{"formula": "monoclinic Co5Ru(0 0 1) surface", "sg": "P2/m", "case": "18.6 Å slab", "xc": "DFT-PBE", "surface energy σ [J m⁻²]": 2.18}